Task: estimate the r2SCAN result for Mo₂InLiO₈ [C2/c].
Answer: elastic constant (C46) -5.2 GPa

Task: estimate the r²SCAN+rVV10 result for SnBeCu₂Te₄ [I-4].
Answer: elastic constant (C11) 81.1 GPa, elastic constant (C12) 44.9 GPa, elastic constant (C13) 44.5 GPa, elastic constant (C33) 79.8 GPa, elastic constant (C44) 36.5 GPa and elastic constant (C66) 36.6 GPa

Q: What does r2SCAN give for Zr₆P₂N [C2/m]?
A: The elastic constant (C44) is 101 GPa, the elastic constant (C55) is 81.6 GPa, the elastic constant (C66) is 99.0 GPa, the elastic constant (C15) is 4.9 GPa, the elastic constant (C25) is -1.3 GPa and the elastic constant (C35) is -5.1 GPa.

Task: estimate the r2SCAN result for Co₂Fe₃ [P4/mmm].
Answer: elastic constant (C11) 298 GPa, elastic constant (C12) 154 GPa, elastic constant (C13) 142 GPa, elastic constant (C33) 292 GPa, elastic constant (C44) 134 GPa and elastic constant (C66) 139 GPa